Computed values

When Mn on Si's site in 3C-SiC [F-43m] (3C polytype, charge -2, spin 5/2, about Td symmetry, nucleus: C with 3 Si at 1.82 Å and 1 Mn at 2.06 Å, 2.06 Å from the atom with the most spin, mean of 4 alike) is calculated with r2SCAN on HSE06 geometries (remark: in a test radical the isotropic part was over 25% off the all-electron value), the isotropic HFCC for ¹³C is -5.25 MHz and the ¹³C anisotropic hyperfine parameter b (A∥ = a + 2b) is 1.13 MHz.